With r²SCAN, we obtain for 2H-silver gallium oxide a highest zone-centre vibration of the computed cell of 696.9 cm⁻¹.
Calculations on Zr2Te3SeCl4 in Cm (+3% shear strain between [100] and [010]) with HSE06 (remark: without LO-TO splitting) yield a highest zone-center phonon of 288 cm⁻¹.
With PBEsol, we obtain for ZnCrF6 in R-3 (-1.2% [0001] uniaxial strain) a largest spin moment on one atom of 1.711 μB, an energy relative to the unstrained cell of 0.357 meV/atom and a uniaxial stress, positive in tension of -0.767 GPa.
With PET-OMat-S (machine-learned potential), we obtain for magnesium cyanamide in I-4m2 a volume of 14.3 Å³ per atom.